Computed values

SOCl<sub>2</sub> on unpassivated, bare Ir(111), coverage 0.98 per nm², reacted: split into SO (on Ir) and 2 × Cl (on Ir), 2 S-Cl bonds opened by r²SCAN+rVV10 → Σq_Bader over the original adsorbate atoms -1.13 e, Δφ upon adsorption -0.30 eV
F<sub>2</sub> adsorbed on Ru(0001)-(2×2)-O with 0.25 ML O in hcp hollows, coverage 0.99 per nm², reacted: split into 2 × F (on Ru), 1 F-F bond opened by r²SCAN+rVV10 → Σq_Bader over the original adsorbate atoms -1.22 e, Δφ upon adsorption 0.75 eV
HCl adsorbed on bare monoclinic HfO2(-111), coverage 0.76 per nm², reacted: split into Cl (on Hf) and H (on O), 1 Cl-H bond opened by r²SCAN+rVV10 → Σq_Bader over the original adsorbate atoms -0.13 e, E<sub>vac</sub>(after adsorption) − E<sub>vac</sub>(before adsorption) 0.08 eV
AlMe3 adsorbed on fluorinated rutile SnO2(110), with 4.7 terminal F and 4.7 bridging F per nm², coverage 0.78 per nm², reacted: its Al on 2 F, rearranged, and in the adsorbate 1 Al-C bond opened and 1 C-C bond formed by r²SCAN+rVV10 (remark: electrons probably enter the slab's conduction band, so it's sensitive to the cell and method) → Σq_Bader over the original adsorbate atoms 1.83 e, E<sub>vac</sub>(after adsorption) − E<sub>vac</sub>(before adsorption) -3.15 eV